{"compound": "Ta diffusion along the (11-23)[1-100] symmetric tilt grain boundary in hcp Ru", "method": "r2SCAN", "remark": "this method missed its lab check", "Em(Ta_Ru–V_Ru) along [1-100] [eV]": 1.74, "Em(Ta_Ru–V_Ru) along [11-2-2] [eV]": 1.74}